DFT results

At the PBEsol level, monoclinic P21/c Hf₀.₅Zr₀.₅O₂ doped with 12.5% Ti on the cation sites (Hf₁₄Zr₁₄Ti₄O₆₄ SQS supercell, one configuration, matched to the polar phase's (111) plane at +2% biaxial strain, own lowest-energy orientation) (remark: not checked against measurements) shows a min(apc, bpc, cpc) of 4.906 angstrom, a middle pseudocubic lattice parameter of 5.087 angstrom and a max(apc, bpc, cpc) of 5.280 angstrom.
At the HSE06 level, Sr-W co-doped m-ZrO₂ (P21/c), 6.25 cat% Sr and 6.25 cat% W (stress-free, Zr₂₈Sr₂W₂O₆₄ SQS supercell, one configuration) (remark: not checked against measurements) shows a min(apc, bpc, cpc) of 5.175 angstrom, a middle pseudocubic lattice parameter of 5.210 angstrom and a max(apc, bpc, cpc) of 5.356 angstrom.
At the r2SCAN+rVV10 level, antipolar orthorhombic (Pbca) ZrO2 with La on 6.25% of the cation sites and Ta on 6.25% of the cation sites (clamped to the polar phase's (001) plane at +2% biaxial strain, in its own lowest orientation, one quasi-random Zr28La2Ta2O64 cell) (remark: not checked against measurements) shows a min(apc, bpc, cpc) of 4.982 angstrom, a middle pseudocubic lattice parameter of 5.199 angstrom and a max(apc, bpc, cpc) of 5.396 angstrom.
At the r2SCAN+rVV10 level, the antipolar Pbca phase of HfO₂ with Be substituted on 3.12% of the cation sites and 1.56% of the O sites vacant for charge compensation (Hf₃₁BeO₆₃ SQS supercell, one configuration, matched to the polar phase's (001) plane at 0% biaxial strain, own lowest-energy orientation) (remark: not checked against measurements) shows a min(apc, bpc, cpc) of 5.000 angstrom, a middle pseudocubic lattice parameter of 5.032 angstrom and a max(apc, bpc, cpc) of 5.232 angstrom.
According to PBEsol, the antipolar Pbca phase of ZrO₂ with La substituted on 6.25% of the cation sites and 1.56% of the O sites vacant for charge compensation (Zr₃₀La₂O₆₃ SQS supercell, one configuration, matched to the polar phase's (111) plane at 0% biaxial strain, own lowest-energy orientation) (remark: not checked against measurements) has a min(apc, bpc, cpc) of 5.054 angstrom, a middle pseudocubic lattice parameter of 5.111 angstrom and a max(apc, bpc, cpc) of 5.276 angstrom.